Task: estimate the DFT (LDA) result for InPd₂Sr in #59.
Answer: calculated VBM–CBM gap 0.00 eV

Task: estimate the HISS result for DySI in #59 (remark: not the ground state; doubtful).
Answer: calculated VBM–CBM gap 3.62 eV

Q: What does DFT (r2SCAN) give for the (10-11) surface of Pt2PdSi4 in R-3m (9.9 Å film)?
A: The calculated VBM–CBM gap is 0.00 eV.

Q: What does hybrid DFT (HSE06) give for the (1 0 0) ZnRh₂Y₂ surface in #15 (film thickness 9.5 Å)?
A: The calculated VBM–CBM gap is 0.00 eV.

Task: estimate the DD-r2SCANH result for ordered Mg₀.₄Cd₀.₆Se₀.₄Te₀.₆ in #22.
Answer: calculated VBM–CBM gap 2.29 eV

Task: estimate the HISS result for the (001) surface of AgGaOS in P21/c (5.8 Å film).
Answer: calculated VBM–CBM gap 3.53 eV

Task: estimate the HISS result for the (1 0 0) GaIrSc surface in #62 (film thickness 6.3 Å).
Answer: calculated VBM–CBM gap 0.00 eV

Task: estimate the HISS result for the (1 0 0) HgK₂GeSe₄ surface in #121 (film thickness 15.9 Å).
Answer: calculated VBM–CBM gap 2.90 eV

Task: estimate the hybrid DFT (HSE06) result for SnBaS₃ in #221.
Answer: calculated VBM–CBM gap 0.00 eV

Task: estimate the hybrid DFT (HSE06) result for the (1 0 0) AgYS₂ surface in #10 (film thickness 13.0 Å).
Answer: calculated VBM–CBM gap 3.08 eV

Task: estimate the HISS result for the (101̄1) RhRu surface in #164 (film thickness 9.0 Å).
Answer: calculated VBM–CBM gap 0.00 eV

Task: estimate the hybrid DFT (HSE06) result for Zn₇S₃Se₄ in #44.
Answer: calculated VBM–CBM gap 2.58 eV

Q: What does WC give for AgPdO₂ in #12 (remark: doubtful: the gap is so narrow that the bands may be crossed or inverted)?
A: The calculated VBM–CBM gap is 0.09 eV.

Q: What does r2SCAN+rVV10 give for the (0 0 1) Ni₂PtB surface in #63 (film thickness 10.5 Å)?
A: The calculated VBM–CBM gap is 0.00 eV.

Q: What does vdW-DF-C09 give for Al₅CuIr₄ in #123?
A: The calculated VBM–CBM gap is 0.00 eV.

Task: estimate the hybrid DFT (HSE06) result for Nb₃TiC₃ in #160.
Answer: calculated VBM–CBM gap 0.00 eV

Task: estimate the hybrid DFT (HSE06) result for the (101) surface of SrRuZnP in P4/nmm (11.1 Å film).
Answer: calculated VBM–CBM gap 0.00 eV

Q: What does HISS give for the (110) surface of HfTi3Mn2 in P4/mmm (8.5 Å film)?
A: The calculated VBM–CBM gap is 0.00 eV.

Task: estimate the HSE12s result for a (001)-oriented film of Zn₄Cu₂Y₃ (film thickness ~8 Å, plane indexed on the ordered lattice, Lu replacing the outermost Y atoms).
Answer: calculated VBM–CBM gap 0.00 eV

Task: estimate the HSE06+D3 result for indium(III) telluride in #12.
Answer: calculated VBM–CBM gap 1.39 eV
Experimentally, In2Te3 (α, F-43m) has a band gap of 1.2 eV (0 K).

Q: What does MS-PBEl give for WIr2Ga in P4/mmm?
A: The calculated VBM–CBM gap is 0.00 eV.

Task: estimate the hybrid DFT (HSE06) result for the (10-10) surface of Sr2NiCu in P63/mmc (3.6 Å film).
Answer: calculated VBM–CBM gap 0.00 eV

Q: What does hybrid DFT (HSE06) give for the (0 0 1) Sn₂LaLi surface in #63 (film thickness 11.3 Å)?
A: The calculated VBM–CBM gap is 0.00 eV.

Task: estimate the HSE12 result for a (111) film of Cr2Pt6B (about 14 Å thick (on the ordered crystal's own axes)).
Answer: calculated VBM–CBM gap 0.00 eV